Simulation summary

Calculations on Rb3TaS2Se2 [Fmm2, #42] with LAK yield an average volume per atom of 35 Å^3/atom. Calculations on Co3Ni2O8 [C2/m] with r2SCAN yield an average volume per atom of 9 Å^3/atom.